DFT results

rhombohedral Co2Ni4Cu (#166), gap: HSE06, wavelength: 365, period: 100, width: 30, height: 150; Meep, on PBEsol; wire-grid PER at 365 nm 25.2 dB; pass-axis transmittance of the wire grid at 365 nm 71 %
Y4Pd2InGe4 (C2/m); Meep, on r2SCAN; wire-grid PER at 365 nm 30.6 dB; pass-axis transmittance of the wire grid at 365 nm 65 %
orthorhombic Bi2TeS5 (#63), gap: HSE06, wavelength: 365, period: 100, width: 30, height: 150; an index that was given by hand (remark: with an index that was given by hand); wire-grid PER at 365 nm 29.1 dB; pass-axis transmittance of the wire grid at 365 nm 66 %; film refractive index at 365 nm 2.50; film k at 365 nm 2.59
tetragonal MnIrO4 (#109), gap: own, wavelength: 365, period: 100, width: 30, height: 150; Meep, on r2SCAN; wire-grid PER at 365 nm 14.5 dB; pass-axis transmittance of the wire grid at 365 nm 71 %
HfZr2Ir3 (Immm); Meep, on r2SCAN; wire-grid PER at 365 nm 36.8 dB; pass-axis transmittance of the wire grid at 365 nm 63 %
triclinic CrTiO4(SO4) (#1); Meep, on r2SCAN+U with the gap of HSE06; wire-grid PER at 365 nm 2.5 dB; pass-axis transmittance of the wire grid at 365 nm 91 %
hexagonal GdCdSn (#189); Meep, on r2SCAN; wire-grid PER at 365 nm 31.9 dB; pass-axis transmittance of the wire grid at 365 nm 67 %
monoclinic FeNiAs4 (#10); Meep, on r2SCAN; wire-grid PER at 365 nm 44.8 dB; pass-axis transmittance of the wire grid at 365 nm 61 %
tetragonal SmIn2Bi (#123); Meep, on r2SCAN; wire-grid PER at 365 nm 26.2 dB; pass-axis transmittance of the wire grid at 365 nm 70 %
orthorhombic La3Pt4Zn4 (#71); Meep, on r2SCAN; wire-grid PER at 365 nm 30.5 dB; pass-axis transmittance of the wire grid at 365 nm 66 %
IrAu7 (Fm-3m); Meep, on r2SCAN; wire-grid PER at 365 nm 20.1 dB; pass-axis transmittance of the wire grid at 365 nm 64 %
LaRhCu (Pnma); Meep, on r2SCAN; wire-grid PER at 365 nm 29.5 dB; pass-axis transmittance of the wire grid at 365 nm 67 %
orthorhombic HfTi2N (#65); Meep, on r2SCAN; wire-grid PER at 365 nm 23.5 dB; pass-axis transmittance of the wire grid at 365 nm 65 %
monoclinic Gd2W4O15 (#14); Meep, on r2SCAN+U with the gap of HSE06; wire-grid PER at 365 nm 0.0 dB; pass-axis transmittance of the wire grid at 365 nm 96 %
orthorhombic YPd7Cu5 (#44); Meep, on r2SCAN; wire-grid PER at 365 nm 29.2 dB; pass-axis transmittance of the wire grid at 365 nm 68 %
tetragonal RhPd4 (#87); Meep, on r2SCAN; wire-grid PER at 365 nm 24.5 dB; pass-axis transmittance of the wire grid at 365 nm 71 %